DFT results

With PBEsol+D3(BJ), we obtain for Ba8Ge2AsP (I4/mmm) a N(E) within ~0.4 eV of E_F of 0.636 states/eV per atom.